Computed values

Task: estimate the HSE06-D3(BJ)//r²SCAN+rVV10 with a ωB97M-V cluster correction result for the reaction Ge2H5* + H* → GeH2* + GeH4(g) (elimination from an adsorbed fragment; the group's GeH3 leaves with the other site's H, and its Ge atom bonds to that site) at two bonded surface atoms (Si-Ge2H5 and Si-H) on (110)-oriented Si with an otherwise H-saturated surface (lateral cell size 1.25 nm²) (remark: not checked against measurements; a higher saddle may lie on the way; the saddle covers only part of the step).
Answer: E_a 2.90 eV and ΔE‡_rev (adsorbed products → TS) 1.11 eV

Q: What does r²SCAN+rVV10 give for the band of the rock of NH2 bonded to Hf and Si (mixed with the Si-N stretch of NH2 bonded to Hf and Si; one mode per cell) at the reacting site before the step N-HfCl(NH2)2* + NH3 → N-Hf(NH2)3* + HCl (earlier: HfCl4 binds at N-H and loses Cl as HCl, then NH3 replaces the grafted group's Cl with NH2, releasing HCl (twice)) on β-Si3N4(0001) covered with NH2 (6.0 nm⁻²) and NH (6.0 nm⁻²) (A_cell = 1.5 nm²) (remark: not checked against measurements; less sure, as it couples to atoms that were held)?
A: The I_IR per cell (E ⊥ surface) is 9.2 km/mol.

Q: What does r²SCAN on r²SCAN+rVV10 geometries give for a surface O atom (bonded to 2 Hf, and to Al of the adsorbate; 0.1 Å above the adsorbate-free surface's top heavy atom) beside reacted AlCl3 (split into AlCl2 (on Hf and O) and Cl (on Hf)) on pristine (001) facet of m-HfO2 (θ = 0.95 nm⁻²) (remark: the surface is metastable, as it has a lower form; other products may be lower)?
A: The net Bader charge of the oxygen atom in the ground state is -1.44 e and the Bader atomic charge q(O) in the core-hole final state, hole charge counted is -0.85 e.

Task: estimate the DD-PBE0 on HSE06 geometries result for the point defect Ta_Al in alpha-aluminium oxide (charge 0, spin 1, about C3 symmetry, nucleus: Al with 6 O at 1.84 to 2.00 Å, 3.5 Å from the atom with the most spin, mean of 3 alike) (remark: the isotropic part lacks core polarization).
Answer: isotropic hyperfine parameter a for ²⁷Al 9.08 MHz and ²⁷Al dipolar hyperfine coupling b (A_∥ = a_iso + 2b) 0.78 MHz

Q: What does r²SCAN+rVV10 on r²SCAN geometries give for a single Ir atom inserted into an amorphous SiN:H network with 20 at.% H (charge: +1, configurational average over supercells) (remark: not checked against measurements; the glass is a bond-switching model; a lower path may be missing)?
A: The migration energy barrier to a distance of 10 Å, referenced to the lowest site is 4.24 eV.

Q: What does DFT (r2SCAN) give for Ag at the coincidence interface of Cu(111) with Mo(110) (one solute atom per 1.11 nm², matched at 10:8 surface cells, rotated by 5.3°, Mo strained by 0.3% and -1.7%) (remark: not checked against measurements; an idealized interface, with no sites tried inside the Mo)?
A: The segregation energy at the most stable site, relative to a substitutional site in bulk Cu (negative = favorable segregation) is -0.08 eV.

Task: estimate the rev-vdW-DF2 result for an ordered monolayer of the alcohol C18H38O (R-OH → RO* + H*, R = octadecyl, H* on a surface anion) on uncoated rutile-phase GeO2(110) (Γ = 2.8 molecules nm⁻², 1/cell) (remark: sensitive to the slab's thickness).
Answer: n(gauche) for the tail bonds 0 per cell, mean number of adsorbate–substrate bonds 1 per molecule and O(molecule)–Ge(surface) bond length 1.86 angstrom

Q: What does r²SCAN+rVV10 give for a surface Si atom (bonded to 2 Si and Ge, and to S of the adsorbate; 0.7 Å below the adsorbate-free surface's top heavy atom) beside intact adsorbed EtSH on uncovered (100) face of Si0.5Ge0.5, reconstructed into asymmetric dimers with primitive (2×2) periodicity (θ = 0.82 nm⁻²) (remark: one random arrangement of the alloy)?
A: The silicon–silicon bond length is 2.37 angstrom, the Si-Ge bond distance is 2.51 angstrom and the distance from surface Si to the bonded S atom of the adsorbate is 2.31 angstrom.

Q: What does PBE0-D3(BJ)//ωB97X-D3(BJ) give for the gas-phase ion-pair formation e⁻ + Ni(CO)2(NCMe) → Ni(CO)2⁻ + MeCN⁺ + e⁻ (NCMe: acetonitrile) (remark: not checked against measurements; the double hybrid and the other functionals disagree)?
A: The E_th (thermochemical, 0 K) is 12.17 eV.

Q: What does PBE0-D3(BJ)//ωB97X-D3(BJ) give for the gas-phase ion-pair formation e⁻ + Cu(acac)(PMe3) → Cu(PMe3)⁺ + acac⁻ + e⁻ (acac: acetylacetonato) (remark: not checked against measurements)?
A: The E_th (thermochemical, 0 K) is 6.66 eV.

Task: estimate the HSE06 on r²SCAN geometries result for an In atom (bonded to 6 O; 2.63 Å from the defect) at interstitial H (charge +1; as a hydroxyl; nearest metals Ga at 2.4 Å, In at 2.6 Å, Ga at 2.7 Å, Ga at 3.1 Å and Ga at 3.2 Å) in amorphous multicomponent oxide with In, Ga and Zn cations in a mole ratio of 3:2:1 (remark: such values missed their lab check, which had only other elements; a learned potential made the glass; includes a lasting rearrangement of the glass).
Answer: quadrupole coupling constant C_Q of ¹¹⁵In 128 MHz

Task: estimate the r²SCAN ΔSCF on r²SCAN+rVV10 geometries result for a C atom (in C3H9O4Si; bonded to 3 H and C) of the adsorbed product of the step O-SiHMe(OEt)* + O3 → O-SiH(OEt)(OOOMe)* (earlier: SiHMe(OEt)2 binds at O-H and loses OEt as EtOH) on α-cristobalite SiO2(101) with 4.9 single silanols per nm² (coverage 0.61 per nm²) (remark: its lab check passed, but had no case like this; the product may have lower forms).
Answer: BE(C 1s) relative to E_vac of the surface prior to adsorption (single-line experimental calibration) 290.48 eV

Q: What does r²SCAN+rVV10 give for NH2 adsorbed on GaN(10-10), with one OH on each top Ga and one H on each top N (coverage 1.01 per nm², intact) (remark: not checked against measurements)?
A: The electronic adsorption energy ΔE_ads, exothermic negative is -0.48 eV.

Q: What does RPBE//rev-vdW-DF2 give for CH3CCHC(CH3)O(ads) → CH3C(O)CHCCH2(ads) + H(ads) on Al/Cu-terminated η2-CuAl(001) in the b < c < a axis setting?
A: The E_a from the adsorbed reactant is 0.71 eV.

Task: estimate the r²SCAN ΔSCF on r²SCAN+rVV10 geometries result for a C atom (bonded to H and 2 C, and to W of the surface; C-C 1.45 to 1.46 Å, C-surface W 2.19 Å; one of 2 alike) of intact adsorbed pyridine on bare W(110) slab (θ = 0.88 nm⁻²) (remark: not checked against measurements).
Answer: core-level C 1s binding-energy shift (relative to C bonded to H and 2 C in gaseous pyridine, the lower in binding energy of 2 such, after adding the adsorbate-free surface's work function) -1.84 eV, initial-state part of the C 1s shift (relative to C bonded to H and 2 C in gaseous pyridine, the lower in binding energy of 2 such, after adding the adsorbate-free surface's work function) 1.04 eV and final-state (screening) part of the C 1s shift (relative to C bonded to H and 2 C in gaseous pyridine, the lower in binding energy of 2 such, after adding the adsorbate-free surface's work function) -2.88 eV

Task: estimate the LAK on r²SCAN geometries result for an O atom (neighbours Ga at 1.93 Å (which has 4 O), Zn at 2.01 Å (4 O), Zn at 2.08 Å (4 O), In at 2.18 Å (5 O); 2.56 Å from the defect) at an O vacancy holding two H (charge 0; as two H on metals; the missing O was bonded to 3 In and 1 Ga; nearest metals Ga at 1.9 Å, In at 2.3 Å, In at 2.4 Å, In at 2.8 Å and Zn at 3.3 Å) in low-density a-InGaZnO4 (ρ = 5.53 g/cm³) (remark: such values missed their lab check; a learned potential made the glass; includes a lasting rearrangement of the glass; the sign means little, as η is near 1).
Answer: electric quadrupole coupling constant C_Q of the O-17 nucleus -2.30 MHz and η_Q 0.91